Calculated properties

We ran TASK on molybdenum on the aluminum site near the a-Al$_2$O$_3$/1L-MoS$_2$ interface (d = 2.3 Å from interface 1 into a-Al$_2$O$_3$, local coordination 4 × O) (remark: one site in one model; includes a wider rearrangement of the stack; not converged with the cell's size; the same calculation in HSE06 missed its lab check) and found that its transition level above valence band of monolayer MoS2 (+2/+1) is 1.11 eV.

We ran transition-state theory with Eckart tunneling on r2SCAN-D4//ωB97X-D3(BJ) on the reaction Ir(CH$_2$CHCH$_2$)(CO)$_3$(g) + SiH$_3$N(CH$_3$)$_2$(g) → Ir(N(CH$_3$)$_2$)(CO)$_3$(g) + SiH$_3$CH$_2$CHCH$_2$(g) (ligand exchange) (remark: not checked against measurements; a far lower saddle may exist) and found that its log10 of the rate constant in cm³ molecule⁻¹ s⁻¹ (100 °C, high-pressure limit) is -32.3, its log10 of the rate constant in cm³ molecule⁻¹ s⁻¹ (200 °C, high-pressure limit) is -29.1, its log10 of the rate constant in cm³ molecule⁻¹ s⁻¹ (300 °C, high-pressure limit) is -27.0 and its log10 of the rate constant in cm³ molecule⁻¹ s⁻¹ (400 °C, high-pressure limit) is -25.4.

When randomly placed F atoms on Mo sites in Mo (Im-3m) (12.0 per 100 lattice sites) is calculated with r2SCAN on PBEsol geometries (remark: the lattice partly rebuilt itself on relaxing), the rough share of the projected density of states at the Fermi level (on Mo) is 98 % and the rough share of the projected density of states at the Fermi level (on F) is 2 %.

We ran r2SCAN on r2SCAN+rVV10 geometries on an antipolar o-ZrO$_2$ (100) film (Pbca, freestanding, 6 cation layers thick) (hkl in the 10.1 × 5.3 × 5.1 Å cell setting, 2 HF/27 Å² adsorbed on each face) (remark: not checked against measurements; the bare film is only metastable) and found that its energy change from the bare film (per HF taken up, negative if favorable) is -2.331 eV.

When the aqueous-phase hydrolysis of the Ti-O linkage by water in the Ti(OH)$_3$-OTi(OH)$_3$ cluster representing TiO$_2$ (hydrolysis in pure water, 4 additional explicit water molecules) is calculated with LC-ωPBE-D3(BJ)/SMD//B3LYP-D4 (remark: this method missed its lab check; includes the metal's uptake of water; the metal may hold too few waters; forms with a further bridge, which can be much lower, were left out), the Gibbs energy of the reactant complex relative to the separated reactants (25 °C) is 7.6 kJ/mol, the Gibbs energy of the transition state relative to the separated reactants (Ti-O breaks, 25 °C) is 38.2 kJ/mol and the Gibbs energy of the product complex relative to the separated reactants (25 °C) is 36.2 kJ/mol.

When a tin atom occupying a zinc lattice site ($\mathrm{Sn_{Zn}}$) in sphalerite ZnSe (charge +2, atom: Sn with 4 Se at 2.56 Å, part of the defect) is calculated with r2SCAN ΔSCF (remark: such values missed their lab check, which had only other elements; less sure, as charge may have moved towards the hole), the core-level Sn 3d binding-energy shift (relative to Sn on Zn's site at charge 0) is 2.20 eV and the final-state (screening) part of the Sn 3d shift (relative to Sn on Zn's site at charge 0) is -0.17 eV.

We ran rev-vdW-DF2 on the reaction MoI2* + H* → MoI* + HI* on Si-terminated Mo5Si3(110) (remark: this method missed its lab check; the path's real top is probably higher; only an estimate, as no saddle converged) and found that its activation barrier from the separately adsorbed reactants is 2.78 eV.

We ran rev-vdW-DF2 on an ordered monolayer of the alcohol C12H26O (R-OH → RO* + H*, R = dodecyl, H* on a surface anion) on bare tetragonal SrTiO3(001), SrO-ended (3.3 × 10¹⁴ molecules/cm², 1 per cell) and found that its number of gauche bonds in the tails is 0 per cell, its mean number of bonds to the surface is 2 per molecule and its mean bond length from the molecule's O to the surface's Sr is 2.60 Å.

We ran r2SCAN on an O atom (of a hydroxyl; neighbours Zn at 1.99 Å (which has 4 O), Zn at 2.14 Å (5 O), In at 2.26 Å (5 O); H at 0.989 Å; 0.99 Å from the defect) at interstitial H (charge -1; as a hydroxyl; nearest metals Zn at 2.5 Å, Zn at 2.6 Å, Zn at 2.6 Å, Zn at 2.6 Å and In at 2.7 Å) in a-In–Ga–Zn–O with cation ratio In:Ga:Zn = 1:1:2 (remark: not checked against measurements; a learned potential made the glass; it may ionize in a larger cell; metals trap two of the electrons, and in HSE06 such forms are almost never as stable as charge +1; includes a lasting rearrangement of the glass; without the cell's charged background, about 0.2 eV higher per unit of positive charge; with the core hole its sign may differ) and found that its initial-state O 1s binding-energy shift (relative to its element's mean in the defect-free film) is 0.02 eV and its initial-state O 1s binding-energy shift (relative to the same atom without the defect) is 0.49 eV.

We ran PBEsol on Zn impurity at the Sigma 11 (113) symmetric tilt boundary about [1$\bar{1}$0] in fcc Al (1 solute atom per 0.93 nm²) (remark: the same calculation in r2SCAN missed its lab check) and found that its segregation energy from a substitutional site in bulk Al (negative if bound) (most stable site) is -0.06 eV.

When a 3-layer stack of WS2 in AbA BaB AbA stacking (sites lettered from the bottom, anions in capitals) is calculated with optB86b-vdW (remark: not checked against measurements; this method probably binds layers somewhat too strongly), the interlayer binding energy (per interface) is 25.30 meV/Å².

We ran HSE06 on r2SCAN geometries on an O atom (bonded to 1 Ga and 3 Zn; 2.51 Å from the defect) at interstitial H (charge +1; as a hydroxyl; nearest metals Zn at 2.5 Å, Zn at 2.5 Å, Zn at 2.5 Å, Zn at 2.8 Å and Zn at 2.8 Å) in amorphous GaZnO_x (Ga/Zn = 1/2) (remark: such values missed their lab check; a learned potential made the glass) and found that its quadrupole coupling C_Q of ¹⁷O is -2.98 MHz.